Formula, Symmetry, Theory, Remark, Formation energy [eV/atom]
Hf4C3, R-3m, DFT (LDA), doubtful: it includes the strain energy of another functional's geometry, -0.9
BaNi2SnSb, P4/nmm, DFT (r2SCAN), -, -0.5